PBEsol run on cesium thallium trichloride (Fm-3m), +1% uniaxial strain along [110] (remark: doubtful) finished: hole effective mass (harmonic mean over directions) = 0.572 m_e
PBEsol run on WC-type molybdenum mononitride finished: N(E) within ~0.2 eV of E_F = 0.529 states/eV per atom, average band velocity magnitude at E_F = 6.443 10⁵ m/s
LDA run on α-germanium (remark: without LO-TO splitting) finished: highest-frequency Γ mode without LO–TO splitting = 295 cm⁻¹ [measured: highest zone-centre phonon = 300.6 cm⁻¹ (diamond, Raman)]
SCAN run on MnFeSb (manganese iron antimonide) (P-62m) finished: net magnetic moment μ = 1.77 μB per atom
B3LYP run on Pb2HfTiS6 (lead hafnium titanium sulfide) (Pmm2) finished: theoretical band gap E_g = 1.97 eV
SevenNet-0 (machine-learned potential) run on Ca3MgO4 (calcium magnesium oxide) (P4/mmm) finished: Hill-averaged shear modulus G_H = 69.97 GPa, Hill Young's modulus E_H = 172.7 GPa, C11 = 200.1 GPa, C12 = 58.48 GPa, C13 = 63.24 GPa, C33 = 202.8 GPa
PBEsol run on CoNi2Si6 (I4/mmm), +2% uniaxial strain along [100], other dimensions held finished: theoretical band gap E_g = 0.00 eV
LDA run on In3Al2GaO6 (indium aluminum gallium oxide), nanosheet (remark: doubtful) finished: valence band maximum below the vacuum level = 5.54 eV
LDA run on NaGe5 (sodium germanide) (P-421m), -2% uniaxial strain along [110] (remark: doubtful) finished: E(ε) − E(0) = 3.796 meV/atom
PET-OMat-S (machine-learned potential) run on Co3Au3Sn2 intermetallic (R3m) finished: heat of formation = 0.14 eV per atom
MACE-MPA-0 (machine-learned potential) run on Zr3WRu2Si3 (zirconium tungsten ruthenium silicide) (Amm2), +1% biaxial strain in the (100) plane finished: cell volume per atom = 16.4 Å3/atom
LDA run on PZT 50/50 (P4/mmm) (remark: doubtful) finished: electron effective mass m* = 0.27 m_e
rVV10+U run on LaBiFe2O6 (R3), spins alternating (0001) planes finished: largest atomic spin magnetic moment = 4.134 μ_B
PBEsol run on B2PSb (R3m), at 8 GPa (remark: without LO-TO splitting) finished: highest-frequency Γ mode without LO–TO splitting = 813 cm⁻¹
PBEsol run on SnGe5Si10 (P1) finished: hole effective mass (harmonic mean over directions) = 0.169 m_e
PBE run on AgBiAsI (Pmc21) finished: heat of formation = 0.14 eV per atom
rev-vdW-DF2 run on WSn2 intermetallic (P6222) finished: theoretical band gap E_g = 0.00 eV
PBE+U run on Co2InGaO5 (cobalt indium gallium oxide) (P63/mmc) finished: largest atomic spin magnetic moment = 2.710 μ_B
r2SCAN run on YLuAl2O6 (P-3m1) finished: theoretical smallest direct gap = 4.668 eV
r2SCAN run on NiAl2 (P-3m1), -0.8% uniaxial strain along [0001] finished: N(E) within ~0.2 eV of E_F = 0.387 states/eV per atom
PBEsol run on ScInAl2N4 (P3m1), -3% biaxial strain in the (10-10) plane finished: frequency of the lowest Γ-point optical mode (negative values denote imaginary frequencies) = 70.73 cm⁻¹, one-third of the trace of the high-frequency dielectric tensor = 5.923, orientationally averaged refractive index in the long-wavelength limit = 2.434
HSE06@PBE run on In5AlP6 (Cm), -3% uniaxial strain along [001] finished: theoretical smallest direct gap = 1.617 eV
PBE run on lithium zirconium nitride (P-3m1), -1.5% uniaxial strain along [11-20] finished: theoretical smallest direct gap = 2.283 eV
PBE+D3 run on As4S3Se3, nanosheet (remark: doubtful) finished: electron affinity = 4.72 eV